Computed values

We ran r2SCAN ΔSCF on an In atom (with a share of the trapped electrons; neighbours O at 2.13, 2.15 and 2.18 Å; nearest metal Ga at 2.95 Å; 4.61 Å from the defect) at interstitial H (charge -1; as a hydroxyl; nearest metals Ga at 2.2 Å, Ga at 2.5 Å, Ga at 2.7 Å, Zn at 2.8 Å and In at 3.0 Å) in amorphous InGaZnO₄ (a-InGaZnO₄) (remark: not checked against measurements; a learned potential made the glass; metals trap two of the electrons, and in HSE06 such forms are almost never as stable as charge +1; includes a lasting rearrangement of the glass; without the cell's charged background, about 0.2 eV higher per unit of positive charge) and found that its In 3d chemical shift in binding energy, referenced to the average of all In sites in the defect-free film is -0.34 eV.